## Ta₄Fe₃ (#191)
r2SCAN results
largest atomic moment: 2.09 μB
magnetisation: 0.54 T
size of the spin polarisation at Fermi level: 23 %
lead of parallel spins over the best other order: 11 meV per magnetic atom

## L10 TiGa
r²SCAN+rVV10 results
density: 6.38 g/cm³
energy above competing phases: -21 meV/atom
cohesive energy: 4.51 eV/atom
states at Fermi level: 0.60 per eV per atom

## Li₂AgBi (#216)
r²SCAN+rVV10 results
shear modulus: 19 GPa
Young's modulus: 49 GPa

## NbCoAl (#63)
PBEsol results
density: 7.26 g/cm³
energy above competing phases: 46 meV/atom
states at Fermi level: 1.22 per eV per atom

## Na₃Ca₃AlAs₄ (#186)
r2SCAN results
net magnetic moment: 0.0 μB per atom

## disodium oxide (#225), nonmagnetic calculation
r²SCAN+U results
shear modulus: 34.8 GPa
Young's modulus: 85.4 GPa

## ordered Cd₀.₅Zn₀.₅Te₀.₅Se₀.₅ (#160)
r²SCAN+rVV10 results
net magnetic moment: 0.0 μB per atom

## SbB3O6 (C2)
r2SCAN results
net magnetic moment: 0.0 μB per atom